Calculations on Ti at the Σ11(332)[1-10] STGB in bcc Mo (1.07 solute atoms/nm²) with PBEsol (remark: the same calculation in r2SCAN missed its lab check; the solute's site lies off the boundary plane) yield a most negative segregation energy among the sites, from the most stable site in bulk Mo (negative = attractive) of 0.13 eV.